Calculated properties

We ran r2SCAN on the Hf2NiGa3(21-31) surface (R-3m) and found that its surface energy is 1.83 J/m².
When the TiSb2(101) surface (I4/mcm) is calculated with r2SCAN, the surface energy is 0.94 J/m².
When the BSb(210) surface (F-43m) is calculated with r2SCAN (remark: may be polar), the surface energy is 1.31 J/m².
When the Ti4ZnBi2(110) surface (I4/mcm) is calculated with r2SCAN, the surface energy is 0.85 J/m².
We ran r2SCAN on the AgCuCdSiSe4(103) surface (I-4) and found that its surface energy is 0.38 J/m².
We ran r2SCAN+rVV10 on the Cs2Ga6Ge3Te14(11-20) surface (P-3m1) and found that its surface energy is 0.32 J/m².
When the RbAlTi3O8(100) surface (Cm) is calculated with r2SCAN, the surface energy is 0.60 J/m².
We ran r2SCAN on the LiMg3Pb2(011) surface (Ibam) and found that its surface energy is 0.54 J/m².
When the InAl2N3(100) surface (Cmc21) is calculated with r2SCAN, the surface energy is 2.03 J/m².
When the NiPt3Si4(10-2) surface (P21/m) (no spin) is calculated with r2SCAN, the surface energy is 1.52 J/m².
We ran r2SCAN+rVV10 on the ZnAl2Si(211) surface (P4/mmm) and found that its surface energy is 0.87 J/m².
We ran r2SCAN on the Ti4Al(013) surface (Imma) and found that its surface energy is 1.93 J/m².
When the (10-13) surface of wurtzite GaAs (P63mc) is calculated with r2SCAN, the surface energy is 0.79 J/m². When GaAs (F-43m) is measured, the surface energy is 0.76 J/m² ((110) face, fracture surface energy).
When the (101) surface of ZrO2 (P42/nmc) is calculated with r2SCAN, the surface energy is 1.24 J/m². When ZrO2 (tetragonal, P42/nmc) is measured, the mean surface energy is 0.9 J/m² (powder, nanostructure, surface enthalpy, nanocrystalline, area from XRD crystallite size, oxide melt solution calorimetry).
We ran r2SCAN on the RbAu3In4(101) surface (P4/mmm) and found that its surface energy is 0.51 J/m².
When the Cu2BeSiTe4(111) surface (I-42m) is calculated with r2SCAN+rVV10 (remark: may be polar), the surface energy is 0.61 J/m².
We ran r2SCAN on the Bi6ZrO12(21-31) surface (R-3) (remark: perhaps lowered by a distortion) and found that its surface energy is 0.30 J/m².
We ran r2SCAN on the PtPb2(211) surface (I4/mcm) and found that its surface energy is 0.42 J/m².
When the Pd2Se3(101) surface (Pbcn) is calculated with r2SCAN+rVV10, the surface energy is 0.72 J/m².
We ran r2SCAN+rVV10 on the ZrInAl(116) surface (I41/amd) and found that its surface energy is 1.52 J/m².
When the Ag2HgSiSe4(001) surface (I-42m) is calculated with r2SCAN (remark: may be polar), the surface energy is 0.90 J/m².
We ran PBEsol on the Sc5Ge4(100) surface (Pnma) and found that its surface energy is 1.38 J/m².
When the Tb2Rh6Si(111) surface (Fm-3m) is calculated with r2SCAN, the surface energy is 2.00 J/m².
We ran r2SCAN on the L21 Rh2MnSn(221) surface and found that its surface energy is 1.78 J/m².
We ran r2SCAN on the CaPd3Si2(201) surface (C2/m) and found that its surface energy is 1.33 J/m².
We ran r2SCAN on the Sc6Ni2N(11-1) surface (P21/c) (no spin) and found that its surface energy is 1.51 J/m².
When the Sn4SbTe3(101) surface (I4/mmm) is calculated with r2SCAN+rVV10, the surface energy is 0.42 J/m².
We ran r2SCAN on the LiLaTe2(0001) surface (R-3m) and found that its surface energy is 0.19 J/m².
When the AgCdAlTe3(51-2) surface (Cm) is calculated with r2SCAN, the surface energy is 0.30 J/m².
We ran PBEsol on the Mg2VRh5B2(210) surface (P4/mbm) and found that its surface energy is 2.34 J/m².
When the (0001) surface of Bi4GaTe7 (P-3m1) is calculated with r2SCAN+rVV10, the surface energy is 0.16 J/m².
When the (010) surface of CaCu2O2 (Pnma) is calculated with r2SCAN, the surface energy is 0.84 J/m².